DFT results

r2SCAN predicts that AlCo (Pm-3m) (tensile loading in the [100] direction, uniaxial stress state) (remark: run without spin, though a magnetic state lies lower at the highest stress; past the first instability in r2SCAN) has a length of the most stretched Co–Co bond at 27.5% tensile strain of 3.595 Å, a length of the most stretched Co–Co bond at 30% tensile strain of 3.666 Å, a length of the most stretched Co–Co bond at 32.5% tensile strain of 3.736 Å, a length of the most stretched Co–Co bond at 35% tensile strain of 3.807 Å, a length of the most stretched Co–Co bond at 37.5% tensile strain of 3.877 Å and a length of the most stretched Co–Co bond at 40% tensile strain of 3.948 Å.